Task: estimate the r2SCAN, on the structure from r2SCANh, of the electrons alone, at long wavelengths result for orthorhombic AlGe2As (Pmn21, No. 31).
Answer: index of refraction computed with r²SCAN 3.459 and Δn (r2SCAN) 0.093

Task: estimate the r2SCAN, on the structure from r2SCANh, of the electrons alone, at long wavelengths result for orthorhombic ordered Cd0.5Zn0.5As2 (F222, No. 22).
Answer: index of refraction computed with r²SCAN 3.624 and Δn (r2SCAN) 0.261

Q: What does r2SCAN, on the structure from HSE06, of the electrons alone, at long wavelengths give for monoclinic Na3Li3Lu4O9 (P21/m, No. 11)?
A: The index of refraction computed with r²SCAN is 1.832 and the Δn (r2SCAN) is 0.188.

Q: What does r2SCAN, on the structure from HSE06, of the electrons alone, at long wavelengths give for rhombohedral TaNS (R-3m, No. 166)?
A: The index of refraction computed with r²SCAN is 2.960 and the Δn (r2SCAN) is 1.372.